Simulation summary

[HSE06 + one-dimensional multiphonon theory] β-Ga2O3 in #12, magnesium-vacancy pair (Mg_Ga–Vac_Ga), on two Ga sites with 4 and 6 O neighbours (mean bond lengths 1.84 and 2.00 Å, respectively), total moment 1 μB at q = +1 and 2 μB at q = 0, metastable geometry at q = +1 and 0 (remark: the same atoms are lower as another defect; may be a broken-symmetry spin state; one charge is never the lowest (negative U); the pair isn't bound at some charges; the carrier's state changes on the way, so the curve is extrapolated; the carrier changes its orbital on the way; from an extrapolated curve; other routes probably dominate; such values missed their lab check badly, and real capture can be far faster): direct multiphonon capture cross-section at 300 K (electron capture at charge +1) = 5.6e-23 cm², direct multiphonon capture cross-section at 150 K (electron capture at charge +1) = 4.2e-24 cm², direct multiphonon capture cross-section at 450 K (electron capture at charge +1) = 1.1e-21 cm², direct multiphonon capture coefficient at 300 K (electron capture at charge +1) = 1.3e-15 cm³/s, activation energy of the capture cross-section near 300 K (electron capture at charge +1) = 0.16 eV